{"formula": "Pb₃Si", "sg": "R3m", "xc": "SCAN", "remark": "doubtful: it includes the strain energy of another functional's geometry", "energy of formation [eV/atom]": 0.27}
{"formula": "TaV4WC6", "sg": "P-6", "case": "-1.6% biaxial strain in the (0001) plane", "xc": "r2SCAN", "lattice constant a [Å]": 4.930, "lattice constant c [Å]": 5.490, "density [g/cm³]": 9.206, "mean distance to the nearest neighbour [Å]": 2.124, "shortest distance from W to its first shell of neighbours [Å]": 2.127, "longest distance from W to its first shell of neighbours [Å]": 2.127}